We ran ωB97X-D3(BJ) on gaseous MoSF4⁺ (doublet, rearranged, cation of: tetrafluorosulfidomolybdenum) and found that its Mo-S distance is 2.174 Å and its shortest Mo-F distance is 1.784 Å. When gaseous MoSCl2⁻ (quartet, anion of: dichlorosulfidomolybdenum) is calculated with ωB97X-D3(BJ), the Mo-S distance is 2.149 Å, the Mo-Cl distance (center to ligand) is 2.340 Å, the Cl-Mo-Cl angle is 126 degrees and the Cl-Mo-S angle is 117 degrees.